{"compound": "orthorhombic LuMo2SiC", "space_group": "Cmcm", "method": "DFT (r2SCAN)", "density [g cm⁻³]": 8.67, "energy above the lowest-energy combination of other phases [meV per atom]": 85, "atomisation energy per atom [eV per atom]": 6.02, "total density of states (TDOS) at E_F [per eV per atom]": 0.48}
{"compound": "rhombohedral Rb2CaHf3O8", "space_group": "R-3m", "method": "DFT (r2SCAN)", "density [g cm⁻³]": 5.93, "energy above the lowest-energy combination of other phases [meV per atom]": 61, "atomisation energy per atom [eV per atom]": 6.47}
{"compound": "trigonal CuBeAlSi2S7", "space_group": "P31", "method": "DFT (r2SCAN)", "density [g cm⁻³]": 2.47, "energy above the lowest-energy combination of other phases [meV per atom]": 94, "atomisation energy per atom [eV per atom]": 4.25}
{"compound": "orthorhombic CuSi2N3", "space_group": "Cmc21", "method": "r²SCAN+rVV10", "density [g cm⁻³]": 4.56, "energy above the lowest-energy combination of other phases [meV per atom]": 123, "atomisation energy per atom [eV per atom]": 5.61}
{"compound": "Co3CuSi8", "space_group": "P4/mmm", "method": "DFT (r2SCAN)", "density [g cm⁻³]": 5.01, "energy above the lowest-energy combination of other phases [meV per atom]": 27, "atomisation energy per atom [eV per atom]": 4.90, "total density of states (TDOS) at E_F [per eV per atom]": 0.20}
{"compound": "La3Ti4O12", "space_group": "R-3c", "method": "DFT (r2SCAN)", "density [g cm⁻³]": 5.62, "energy above the lowest-energy combination of other phases [meV per atom]": 24, "atomisation energy per atom [eV per atom]": 6.96, "total density of states (TDOS) at E_F [per eV per atom]": 0.23}
{"compound": "cubic Sc6Al2O", "space_group": "Fm-3m", "method": "BEEF-vdW", "density [g cm⁻³]": 3.27, "energy above the lowest-energy combination of other phases [meV per atom]": 32, "total density of states (TDOS) at E_F [per eV per atom]": 1.03}
{"compound": "rhombohedral TiTaVC2", "space_group": "R3m", "method": "DFT (r2SCAN)", "density [g cm⁻³]": 8.78, "energy above the lowest-energy combination of other phases [meV per atom]": 29, "atomisation energy per atom [eV per atom]": 7.28, "total density of states (TDOS) at E_F [per eV per atom]": 0.26}
{"compound": "rhombohedral In3Sn4O12", "space_group": "R3", "method": "DFT (r2SCAN)", "density [g cm⁻³]": 7.17, "energy above the lowest-energy combination of other phases [meV per atom]": 82, "atomisation energy per atom [eV per atom]": 4.62, "total density of states (TDOS) at E_F [per eV per atom]": 0.06}
{"compound": "monoclinic Y6C2N", "space_group": "C2/m", "method": "r²SCAN+rVV10", "density [g cm⁻³]": 4.76, "energy above the lowest-energy combination of other phases [meV per atom]": 21, "atomisation energy per atom [eV per atom]": 5.86, "total density of states (TDOS) at E_F [per eV per atom]": 0.54}
{"compound": "B4C", "space_group": "C2", "method": "r²SCAN+rVV10", "density [g cm⁻³]": 2.55, "energy above the lowest-energy combination of other phases [meV per atom]": 13, "atomisation energy per atom [eV per atom]": 6.68, "observed": "B4C (R-3m): cohesive energy = 3020 kJ/mol; B4C (rhombohedral, R-3m): density = 2.5 g/cm³"}
{"compound": "cubic tellurium trioxide", "space_group": "Im-3", "method": "r²SCAN+rVV10", "density [g cm⁻³]": 6.09, "energy above the lowest-energy combination of other phases [meV per atom]": 48, "atomisation energy per atom [eV per atom]": 3.73, "observed": "TeO3 (α): density = 5.07 g/cm³"}
{"compound": "hexagonal NiTa3N2", "space_group": "P-6m2", "method": "DFT (PBEsol)", "density [g cm⁻³]": 14.40, "energy above the lowest-energy combination of other phases [meV per atom]": 283, "total density of states (TDOS) at E_F [per eV per atom]": 0.67}
{"compound": "orthorhombic Ti2NbC3", "space_group": "Pnma", "method": "DFT (r2SCAN)", "density [g cm⁻³]": 5.90, "energy above the lowest-energy combination of other phases [meV per atom]": -2, "atomisation energy per atom [eV per atom]": 7.34, "total density of states (TDOS) at E_F [per eV per atom]": 0.25}
{"compound": "tetragonal Tl2Cd5Te3F6", "space_group": "I-4m2", "method": "r²SCAN+rVV10", "density [g cm⁻³]": 6.53, "energy above the lowest-energy combination of other phases [meV per atom]": 41, "atomisation energy per atom [eV per atom]": 3.06}
{"compound": "hexagonal Si2H2Se3", "space_group": "P61", "method": "DFT (r2SCAN)", "density [g cm⁻³]": 2.86, "energy above the lowest-energy combination of other phases [meV per atom]": 15, "atomisation energy per atom [eV per atom]": 3.42}
{"compound": "monoclinic In4GaN5", "space_group": "P21", "method": "DFT (r2SCAN)", "density [g cm⁻³]": 6.79, "energy above the lowest-energy combination of other phases [meV per atom]": 21, "atomisation energy per atom [eV per atom]": 3.83}
{"compound": "fully lithiated graphite (LiC6)", "method": "DFT (r2SCAN)", "density [g cm⁻³]": 2.22, "energy above the lowest-energy combination of other phases [meV per atom]": 2, "atomisation energy per atom [eV per atom]": 6.78, "total density of states (TDOS) at E_F [per eV per atom]": 0.16}
{"compound": "NiTi2Te4", "space_group": "C2/m", "method": "DFT (r2SCAN)", "density [g cm⁻³]": 6.76, "energy above the lowest-energy combination of other phases [meV per atom]": 92, "atomisation energy per atom [eV per atom]": 3.95, "total density of states (TDOS) at E_F [per eV per atom]": 0.47}
{"compound": "monoclinic La2Y2O5(O2)", "space_group": "C2/m", "method": "DFT (r2SCAN)", "density [g cm⁻³]": 5.91, "energy above the lowest-energy combination of other phases [meV per atom]": 47, "atomisation energy per atom [eV per atom]": 6.70}
{"compound": "Hf2NiRu", "space_group": "Fm-3m", "method": "DFT (r2SCAN)", "density [g cm⁻³]": 13.01, "atomisation energy per atom [eV per atom]": 6.49, "total density of states (TDOS) at E_F [per eV per atom]": 0.587}
{"compound": "tetragonal MnTiN2", "space_group": "P4/mmm", "method": "DFT (r2SCAN)", "density [g cm⁻³]": 5.79, "energy above the lowest-energy combination of other phases [meV per atom]": 0, "atomisation energy per atom [eV per atom]": 5.64, "total density of states (TDOS) at E_F [per eV per atom]": 0.34}
{"compound": "tetragonal Be5Zn7AsP7", "space_group": "P-4m2", "method": "DFT (r2SCAN)", "density [g cm⁻³]": 4.04, "energy above the lowest-energy combination of other phases [meV per atom]": 39, "atomisation energy per atom [eV per atom]": 3.05}
{"compound": "Tl6PbCd9Te6F14", "space_group": "I-4m2", "method": "r²SCAN+rVV10", "density [g cm⁻³]": 6.99, "energy above the lowest-energy combination of other phases [meV per atom]": 33, "atomisation energy per atom [eV per atom]": 3.17}